DFT results

We ran DFT (PBEsol) on diffusion of tellurium atoms along the Σ9 coincidence-site-lattice symmetric tilt boundary (221)[1-10] in fcc silver (remark: the same calculation in r2SCAN missed its lab check) and found that its energy of Te in the substitutional position above its ground-state configuration there is 0.00 eV, its ΔE(Te_Ag–V_Ag) vs. the lowest-energy Te configuration there is 0.14 eV and its energy difference between the Te interstitial or interstitialcy and the most stable state of Te there is 0.83 eV.